Computed values

Q: What does DFT (r2SCAN) give for a dilute Cd impurity in V₂B₃ [Cmcm]?
A: The heat of solution of Cd on V's site is 3.92 eV, the heat of solution of Cd on V's site at saturation is 3.92 eV and the change of volume by one atom of Cd on V's site is 7.2 Å³.